Simulation summary

GeSi2O6 (C2), -1% uniaxial strain along [100]
functional: PBEsol
remark: doubtful
hole mass (harmonic mean over directions): 3.550 m_e